First-principles data

| Crystal | Space group | Method | E_vac − EF [eV] |
|---|---|---|---|
| (001)-oriented Zr4Au3 surface | #139 | r2SCAN meta-GGA | 4.80 |